HSE06 run on α-quartz silicon(IV) oxide, P_Si-As_Si complex, charge -1, spin 1/2, about C1 symmetry, nucleus: As with 3 O at 1.82 to 2.07 Å, part of the defect and with the most spin (remark: this charge is never the stable one; the isotropic part lacks core polarization; in a test radical the isotropic part was over 25% off the all-electron value) finished: isotropic hyperfine coupling to arsenic-75 = -77.5 MHz, ⁷⁵As anisotropic hyperfine constant b (A∥ = a + 2b) = 302 MHz
HSE06 run on GaAs (gallium monoarsenide), Va_Ga-N_As complex, charge -2, spin 1/2, about C1 symmetry, nucleus: As with 4 Ga at 2.45 to 2.50 Å, 7.71 Å from the atom with the most spin (remark: the isotropic part lacks core polarization; in a test radical the isotropic part was over 25% off the all-electron value) finished: isotropic hyperfine coupling to arsenic-75 = 19.5 MHz, ⁷⁵As anisotropic hyperfine constant b (A∥ = a + 2b) = 13.9 MHz